Simulation summary

HSE06 predicts that a Si dangling bond (backed by three O) near the interface of SiO2 on Si(110) (4.3 Å into the amorphous SiO2 from interface 2, total charge 0, reaction: Si• + H2O → Si-OH + H) (remark: one path at one site in one model; an end point may not be fully relaxed; more than one step, with one saddle converged; the path dips below its start; not checked against measurements) has a forward barrier of 0.24 eV.